Calculated properties

HSE06 on r²SCAN geometries gives the 18 In atoms in a-In–Ga–Zn–O with cation ratio In:Ga:Zn = 1:1:2 (pristine, quenched model 3) (remark: such values missed their lab check, which had only other elements; a learned potential made the glass) a mean size of the quadrupole coupling C_Q of ¹¹⁵In (over all) of 216 MHz, a mean size of the quadrupole coupling C_Q of ¹¹⁵In (over the 11 bonded to 5 O) of 227 MHz and a mean size of the quadrupole coupling C_Q of ¹¹⁵In (over the 6 bonded to 6 O) of 203 MHz.
LAK on r²SCAN geometries gives the 24 In atoms in low-density a-InGaZnO4 (ρ = 5.53 g/cm³) (pristine, quenched model 2) (remark: such values missed their lab check, which had only other elements; a learned potential made the glass) a mean size of the quadrupole coupling C_Q of ¹¹⁵In (over all) of 198 MHz, a mean size of the quadrupole coupling C_Q of ¹¹⁵In (over the 12 bonded to 5 O) of 233 MHz and a mean size of the quadrupole coupling C_Q of ¹¹⁵In (over the 12 bonded to 6 O) of 162 MHz.
HSE06 on r²SCAN geometries predicts that the 36 In atoms in amorphous In-Ga-Zn oxide (In:Ga:Zn = 2:1:1) (defect-free, quenched sample 1) (remark: such values missed their lab check, which had only other elements; a learned potential made the glass) has a mean size of the quadrupole coupling C_Q of ¹¹⁵In (over all) of 212 MHz, a mean size of the quadrupole coupling C_Q of ¹¹⁵In (over the 24 bonded to 5 O) of 217 MHz and a mean size of the quadrupole coupling C_Q of ¹¹⁵In (over the 11 bonded to 6 O) of 199 MHz.